Simulation summary

r2SCAN+D3(BJ) predicts that AsSb₃P₂ (space group #8) has an enthalpy of formation of 0.1 eV per atom.

DFT (PBEsol) predicts that a neutral hydrogen-site vacancy (1-fold site) in MnK₃H₅ (space group #140) (36-atom simulation cell) (remark: not the ground state) has a total spin moment m_s of the cell of 19 Bohr magnetons and a maximum local spin moment of 3.422 Bohr magnetons.